{"compound": "Cs2MnO3", "space_group": "C2/m", "method": "r²SCAN", "enthalpy of formation [eV/atom]": -1.75}
{"compound": "Co2 F15 Sc3", "space_group": "Pmm2", "method": "r2SCAN+U", "enthalpy of formation [eV/atom]": -3.39}
{"compound": "C2 Na2 Os1", "space_group": "P-3m1", "method": "GGA-PBE", "enthalpy of formation [eV/atom]": 0.65}
{"compound": "RbCuCoF7", "space_group": "Pc", "method": "r2SCAN+U", "enthalpy of formation [eV/atom]": -2.18}